Computed values

PBEsol on HSE06 geometries predicts that Ca on Al's site next to Si on Al's site in alpha-Al2O3 (space group R-3c) (charge -1, spin 1/2, about C1 symmetry) (remark: this charge is never the stable one) has a net spin on all the Al atoms of 0.06 electrons, a net spin on all the Ca atoms of 0.00 electrons, a net spin on all the O atoms of 0.48 electrons and a net spin on all the Si atoms of 0.46 electrons.
r2SCAN on HSE06 geometries gives the scandium–fluorine complex (ScHf–FO) in HZO (space group #7) (polar orthorhombic phase, Hf and Zr in alternate (001) planes, charge -1, spin 1/2, on the O site with 2 Hf and 1 Zr at a mean 2.11 Å, about C1 symmetry, nucleus: O with 2 Hf at 2.03 to 2.16 Å and 1 Zr at 2.12 Å, 3.51 Å from the atom with the most spin) a quadrupole coupling eQVzz/h of ¹⁷O of 1.56 MHz and a net spin on the atom (in its Voronoi cell) of 0.050 electrons.
BEEF-vdW on rev-vdW-DF2 geometries predicts that an ordered monolayer of the carboxylic acid C7HF5O2 (R-COOH → RCOO* + ½ H2, R = pentafluorophenyl) on bare Ir(111) (3.93 molecules per nm², 2 per cell) (remark: not checked against measurements; a thicker slab probably binds a little more strongly) has a reaction energy per molecule (from the uncoated surface and the gas, negative if favourable) of -1.04 eV.
ωB97M-V//ωB97X-D3(BJ) predicts that the gas-phase ligand exchange ZrCl4 + GeH4 → ZrHCl3 + GeH3Cl (remark: not checked against measurements) has a reaction enthalpy at 298 K of 129.2 kJ/mol, a Gibbs energy of reaction at 100 °C and 1 bar of 118.3 kJ/mol, a Gibbs energy of reaction at 200 °C and 1 bar of 115.1 kJ/mol, a Gibbs energy of reaction at 300 °C and 1 bar of 111.8 kJ/mol and a Gibbs energy of reaction at 400 °C and 1 bar of 108.4 kJ/mol.
HISS predicts that the hydrogen–niobium complex (H$_{i}$–Nb$_{Hf}$) in m-hafnium oxide (spin-polarized, total moment 0 μB at charge state +2 and 1 μB at charge state +1, not the lowest-energy structure but a metastable one at charge state +1) (remark: the pair isn't bound at some charges; such values missed their lab check) has a vertical emission energy if radiative (electron capture at charge +2) of 1.63 eV and a vertical photoionization energy (electron release from charge +1) of 3.64 eV.
r2SCAN+rVV10 predicts that the band of the in-plane vibration of H bonded to three Ru (mixed with the up-and-down vibration of H bonded to three Ru; the higher in wavenumber of 2 such; 3 modes per cell) at the reacting site after the step SiH3* → SiH2* + H* (earlier: SiH4 dissociates at its bond to H) on Ru(0001) (clean) (slab model with a cell area of 1.0 nm²) (remark: such values missed their lab check in r2SCAN+rVV10; other bonds also changed, which the equation doesn't show; the product may have lower forms) has a harmonic wavenumber (intensity-weighted mean) of 759 cm-1 and a harmonic wavenumber with D in place of H of 537 cm-1.
HSE06 gives a Si vacancy near the interface of Al2O3 on Si(001) (8.6 Å into the Si from interface 1, the upper (001) face of Si against Al2O3, at a site bonded to 4 Si) (remark: one site in one model) a net spin moment (charge state +1) of 1 μB, a shortest distance across the vacancy, Si-Si (charge state +1) of 2.94 Å and a largest Hirshfeld spin of one atom, on Si (charge state +1) of 0.47 μB.
rev-vdW-DF2 gives SiCl$_{4}$ on Si-terminated NiSi$_{2}$(111) with 15.6 Ni atoms per nm² preadsorbed (periodic surface cell of 1.15 square nanometres) (remark: this method missed its lab check on clean surfaces; it binds differently on the clean surface) a change in adsorption energy from the clean surface (positive if weaker) of -0.46 eV.
PBEsol gives the band of the bend of OH bonded to Si (mixed with the Si-O stretch of O bonded to Hf and Si; one mode per cell) at the reacting site after the step O-Hf(OMe)3* → O-HfH(OMe)2* + H2C=O (earlier: Hf(OMe)4 monomer binds at O-H and loses OMe as MeOH) on (101) surface of α-cristobalite SiO$_{2}$ with 4.9 Q³ silanols/nm² (slab model with a cell area of 1.6 nm²) (remark: not checked against measurements; another conformer than in r2SCAN+rVV10; the product may have lower forms) an infrared intensity (per cell, field normal to the surface) of 120 km/mol.
r2SCAN+rVV10 on rev-vdW-DF2 geometries gives an ordered monolayer of the thiol C12H23F3S (R-SH → RS* + ½ H2, R = 12,12,12-trifluorododecyl) on unmodified rhodium (111) (remark: this kind of calculation missed its lab check) a packing density with the lowest energy per molecule (out of 3.22, 4.02 and 4.6) of 4.02 molecules/nm².
HISS + transition-state theory with r2SCAN prefactors predicts that H_O in a-SnZnO (Sn:Zn = 2:1) (avg. over sites) (remark: a learned potential made the glass; not checked against measurements; in r2SCAN it would probably ionise first at some sites) has a log10 of the lowest-barrier hop's rate per second (charge +1, from H on metal to a hydroxyl, at 100 °C) of -2.9, a log10 of the lowest-barrier hop's rate per second (charge +1, from H on metal to a hydroxyl, at 250 °C) of 1.7 and a log10 of the lowest-barrier hop's rate per second (charge +1, from H on metal to a hydroxyl, at 400 °C) of 4.3.
r2SCAN predicts that an O atom (bonded to 2 Ga and 1 Zn; 3.25 Å from the defect) at interstitial H (charge -1; as a hydroxyl; nearest metals Ga at 2.3 Å, Ga at 2.5 Å, Ga at 2.6 Å, Zn at 2.7 Å and Ga at 2.9 Å) in amorphous Ga-Zn-O with Ga:Zn = 5:1 (remark: not checked against measurements; a learned potential made the glass; metals trap two of the electrons; without the cell's charged background, about 0.2 eV higher per unit of positive charge; with the core hole its sign may differ) has an initial-state O 1s binding-energy shift (relative to its element's mean in the defect-free film) of -0.46 eV and an initial-state O 1s binding-energy shift (relative to the same atom without the defect) of -0.21 eV.